Computed values

Compound & Symmetry & System & Theory & Remark & Net moment [μB/atom] \\
\hline
CaCrNiAs2 & I-4m2 & spins parallel & PBEsol & - & 0.4 \\
InCo6Ni & P4/mmm, no. 123 & on the lattice of NiCo6Al & r2SCAN & - & 1.4 \\
NiPdPt2Co2 & P4mm, no. 99 & -1.5% biaxial strain in the (001) plane & PBEsol+SOC & - & 0.9 \\
GaInMn2La6S14 & P3, no. 143 & spins alternating (0001) planes & LDA & - & 0.0 \\
Mn3Se4 & Fd-3m & - & PBEsol+SOC & - & 0.4 \\
C12H36Br2P4Tc & I-42m, no. 121 & at 1 GPa & HSE06 & - & 0.0 \\
Fe7Mn & Fm-3m, no. 225 & - & PBEsol & doubtful: a reported test of magnetic order or of stability may not show what is said of it & 0.2 \\
VO2 & C2/m & - & MS0 & - & 0.3 \\
Pd2NpSi2 & I4/mmm, no. 139 & - & LDA & not the ground state & 0.7 \\
V4Nb2MoWSe16 & Amm2 & - & rVV10 & - & 0.2 \\
CrCsSO6 & P312, no. 149 & spins up-up-down & PBEsol+U & - & 0.0 \\
Zr2Nb3Fe & P63/mmc & - & PBE & - & 0.0 \\
Cu3Ni6Ru4Co2 & C2/m, no. 12 & - & HSE06 & doubtful: the run may have ended in a false, metastable or unconverged electronic or spin state & 0.7 \\
Ba2LaCoO6 & Fm-3m & -1% biaxial strain in the (001) plane & vdW-DF2 & - & 0.2 \\
VGaMn3Se8 & R3m, no. 160 & +1% biaxial strain in the (0001) plane & HSE06 & doubtful & 0.5 \\
Al4PtCoRh2 & R-3m, no. 166 & +2% biaxial strain in the (0001) plane, other dimensions held & HSE06 & - & 0.2 \\
SnCoNi2 & F-43m, no. 216 & - & r2SCAN & - & 0.6 \\
Ni5Mn & Cmmm, no. 65 & - & BEEF-vdW & - & 1.0 \\
AuCrSc2C & Cmmm, no. 65 & spins up-up-down & r2SCAN & doubtful & 0.1 \\
Ni3HoB2 & P6/mmm, no. 191 & - & HISS & not the ground state & 0.8 \\
ScNb3Co8 & R3m & on the lattice of ScZr3Co8 & PBEsol & - & 0.2 \\
NiLiC2O6 & R-3, no. 148 & - & WC & - & 0.1 \\
Fe5Pt4Ni & P4/mmm & -0.75% uniaxial strain along [001] & PBEsol & - & 1.6 \\
FeRbO6I & P312, no. 149 & at 10 GPa & SCAN & - & 0.2 \\